Calculated properties

formula  case  functional  remark  E_surf (mean of both faces, relative to the crystal and free HCl at 0 K) [J/m^2]  excess energy over the bulk monoclinic (P21/c) polymorph and free HCl molecules at 0 K [meV per cation]  relative energy of the parent bulk polymorph, referenced to bulk monoclinic P21/c [meV per cation]  adsorption energy per HCl relative to the bare film (negative if favorable) [eV]
substrate-free Hf0.5Zr0.5O2 film 8 cation layers thick, cut parallel to the (110) plane of the monoclinic P21/c crystal  alternating Hf and Zr planes, 1 HCl adsorbed per 38 Å² cell on each surface  PBEsol on r2SCAN+rVV10 geometries  not checked against measurements  0.54  160.4  0.1  -2.176